* (110)-oriented GaCrNbO<sub>6</sub> surface (P4<sub>2</sub>nm, no. 102), terminated by 3 O, with Ga<sub>2</sub>Cr<sub>2</sub>Nb<sub>2</sub>O<sub>6</sub> beneath: r2SCAN meta-GGA vacuum work function 6.3 eV
* (110)-oriented Tb<sub>5</sub>Tl<sub>3</sub> surface (I4/mcm, no. 140), terminated by 2 Tb, with Tl beneath: r2SCAN meta-GGA vacuum work function 3.2 eV
* (001)-oriented Mn<sub>3</sub>GeC surface (I4/mcm, no. 140), Mn<sub>2</sub>C-terminated, with MnGe beneath: r2SCAN meta-GGA vacuum work function 4.3 eV
* La7Pd3 (P63mc), (0001) surface, ending in La over 3 La: r2SCAN meta-GGA vacuum work function 2.8 eV
* (110)-oriented Tm<sub>2</sub>Mn<sub>3</sub>Si<sub>5</sub> surface (P4/mnc, no. 128), Tm-terminated, with Si and Mn beneath: r2SCAN meta-GGA vacuum work function 3.7 eV
* (103)-oriented LaFe<sub>2</sub>Si<sub>2</sub> surface (I4/mmm, no. 139), Fe-terminated, with Si beneath: r2SCAN meta-GGA vacuum work function 3.6 eV
* (101)-oriented LaFeRhGe<sub>2</sub> surface (I-4m2, no. 119), Fe-terminated, with Ge beneath: r2SCAN meta-GGA vacuum work function 4.3 eV
* C40 VSi2 (P6222), (10-11) surface, ending in Si over VSi: r2SCAN meta-GGA vacuum work function 4.6 eV; vs observed: VSi2 (P6222): work function = 3.2 eV (298 K)